## pseudomorphic Os on bare TiC(100), 3 monolayers
r²SCAN+rVV10 results
WF: 4.93 eV
shortest bond from the contact layer to a substrate C atom: 1.98 Å
net Bader charge per atom of the first layer: -0.13 e
magnitude of the Hirshfeld spin moment per top-layer atom: 1.00 μ_B
E_d − E_F of the surface layer: -1.39 eV

## Zr(OEt)4 adsorbed on hydroxylated α-Al2O3(0001), with 15.3 bridging OH per nm², adsorbed without dissociation, 0.73/nm²
r²SCAN+rVV10 results
minimum Zr-O distance between adsorbate Zr and surface O: 2.33 Å
minimum H-bond length, surface O-H···O (H···acceptor distance): 1.73 Å
largest Δr(Zr–O) upon adsorption: 0.084 Å
largest Δr(C–O) upon adsorption: 0.017 Å

## bcc Mo(110)/TiN(111)/bcc Mo(110) junction with 15 atomic layers of N-terminated rock-salt TiN, lowest layer listed first, matched at 10:9:10 surface cells, strain within 0.9%, close-packed rows parallel
LAK + Landauer transport results
remark: the same calculation in r2SCAN missed its lab check on sharp joins of pure metals; an idealized interface
area-normalized resistance: 2.32 fΩ m²
average reflection probability R: 71.9 %
conductance per area from the Landauer formula: 0.3102 ×10¹⁵ S/m²

## OH-terminated amorphous SiO2 (4.1 OH nm⁻²), surface O atom (bonded to Si, and to Si of the adsorbate; 0.3 Å below the adsorbate-free surface's top heavy atom; one of 2 alike) beside the adsorbed product of the step O-H* + O-SiCl3* → (O)2SiCl2* + HCl (earlier: SiCl4 binds at O-H and loses Cl as HCl), coverage = 0.69/nm2
PBEsol ΔSCF on r²SCAN+rVV10 geometries results
remark: its lab check passed, but had no case like this; one small patch, and a learned potential made the glass; the surface is metastable, as it has a lower form; the product may have lower forms
O 1s core ionization energy (relative to the vacuum level of the surface with no adsorbate, calibrated using one experimental peak): 538.52 eV
O 1s binding energy shift relative to the substrate peak: 0.36 eV